indium lithium oxide (InLiO) (space group P4/mmm) by DFT (PBE) => lattice constant a 3.031 Å, lattice constant c 4.528 Å, density 5.500 g/cm³, mean distance to the nearest neighbour 2.183 Å